{"compound": "monoclinic HfNb2TiO8", "space_group": "Pm", "method": "DFT (LDA)", "DOS within ~0.4 eV of EF [states/eV per atom]": 0.240}